Calculated properties

Q: What does WC give for intermetallic Mn$_{2}$RhGa in P4/mmm?
A: The theoretical band gap is 0.00 eV.

Q: What does PBE+U give for cesium manganese fluoride (CsMn$_{2}$F$_{7}$) in Cmmm?
A: The net magnetization is 0.00 μB per atom.

Q: What does DFT-LDA give for ScV$_{2}$N$_{2}$I in P$\bar{6}$m2?
A: The net magnetization is 0.00 μB per atom.

Task: estimate the HSE06@PBE result for Ga$_{3}$B$_{3}$N$_{5}$As in Cm (uniaxially strained by +0.8% along [100]).
Answer: theoretical band gap 1.47 eV